Simulation summary

formula & system & method & remark & result \\
\hline
a-Ga-Zn-O (cation ratio Ga:Zn = 2:1) & O atom (bonded to 2 Ga and 1 Zn at 1.82 to 2.02 Å), defect-free quenched configuration #3 & LAK on r2SCAN geometries & such values missed their lab check; a learned potential made the glass & NQCC C_Q for ¹⁷O 3.74 MHz \\
a-In-Zn-O (cation ratio In:Zn = 5:1) & O atom (of a hydroxyl; neighbours In at 2.22 Å (which has 6 O), In at 2.29 Å (5 O), In at 2.40 Å (6 O); H at 0.972 Å; 0.97 Å from the defect) at interstitial H (charge -1; as a hydroxyl; nearest metals Zn at 2.6 Å, In at 2.6 Å, In at 2.7 Å, In at 2.8 Å and In at 2.8 Å) & LAK on r2SCAN geometries & such values missed their lab check; a learned potential made the glass; it may ionize in a larger cell; metals trap two of the electrons, and in HSE06 such forms are almost never as stable as charge +1; includes a lasting rearrangement of the glass & NQCC C_Q for ¹⁷O -6.61 MHz; electric field gradient asymmetry parameter 0.15 \\
amorphous 5:1:3 indium-gallium-zinc oxide & O atom (bonded to 2 In, 1 Ga and 1 Zn; to 1 In, 1 Ga and 1 Zn without the defect; 2.19 Å from the defect) at an O vacancy (charge +2; the missing O was bonded to 2 In and 2 Zn; nearest metals In at 2.3 Å, In at 2.5 Å, Zn at 2.5 Å, Zn at 2.7 Å and Zn at 2.8 Å) & HSE06 on r2SCAN geometries & such values missed their lab check; a learned potential made the glass; includes a lasting rearrangement of the glass & NQCC C_Q for ¹⁷O 3.40 MHz \\
amorphous In-Ga oxide (In:Ga = 2:1) & O atom (bonded to 4 In; 2.52 Å from the defect) at interstitial H (charge -1; as H on metal; nearest metals Ga at 1.6 Å, In at 2.1 Å, In at 2.6 Å, In at 3.2 Å and In at 3.5 Å) & HSE06 on r2SCAN geometries & such values missed their lab check; a learned potential made the glass; usually not the lowest form at this charge & NQCC C_Q for ¹⁷O -2.42 MHz \\
a-In-Zn-O (cation ratio In:Zn = 1:5) & O atom (bonded to 4 Zn; 3.17 Å from the defect) at an O vacancy (charge 0; the missing O was bonded to 1 In and 3 Zn; nearest metals Zn at 1.7 Å, Zn at 1.9 Å, Zn at 2.0 Å, In at 2.6 Å and Zn at 3.1 Å) & r2SCAN meta-GGA & such values missed their lab check; a learned potential made the glass; it may ionize in a larger cell; the sign means little, as η is near 1 & NQCC C_Q for ¹⁷O -1.84 MHz; electric field gradient asymmetry parameter 0.91 \\
amorphous In-Zn oxide (In:Zn = 1:3) & O atom (bonded to 1 In and 2 Zn; 2.73 Å from the defect) at interstitial H (charge -1; as H on metal; nearest metals Zn at 1.6 Å, Zn at 1.7 Å, Zn at 2.7 Å, In at 2.9 Å and Zn at 3.2 Å) & r2SCAN meta-GGA & such values missed their lab check; a learned potential made the glass; usually not the lowest form at this charge; includes a lasting rearrangement of the glass & NQCC C_Q for ¹⁷O -3.33 MHz; electric field gradient asymmetry parameter 0.77 \\
amorphous In-Ga-Zn oxide (In:Ga:Zn = 2:3:1) & O atom (bonded to 1 In and 2 Ga; 3.16 Å from the defect) at an O vacancy holding one H (charge +1; as H on metal; the missing O was bonded to 1 In, 2 Ga and 1 Zn; nearest metals Ga at 2.0 Å, Zn at 2.1 Å, In at 2.3 Å, Ga at 2.4 Å and Ga at 3.4 Å) & LAK on r2SCAN geometries & such values missed their lab check; a learned potential made the glass; includes a lasting rearrangement of the glass & NQCC C_Q for ¹⁷O 4.96 MHz \\
amorphous In-Ga-Zn oxide (In:Ga:Zn = 2:1:3) & O atom (bonded to 2 In, 1 Ga and 1 Zn; 3.02 Å from the defect) at interstitial H (charge -1; as a hydroxyl; nearest metals Zn at 2.5 Å, Zn at 2.5 Å, In at 2.7 Å, Ga at 2.7 Å and Zn at 3.2 Å) & r2SCAN meta-GGA & such values missed their lab check; a learned potential made the glass; it may ionize in a larger cell; metals trap two of the electrons, and in HSE06 such forms are almost never as stable as charge +1 & NQCC C_Q for ¹⁷O 2.95 MHz; electric field gradient asymmetry parameter 0.55 \\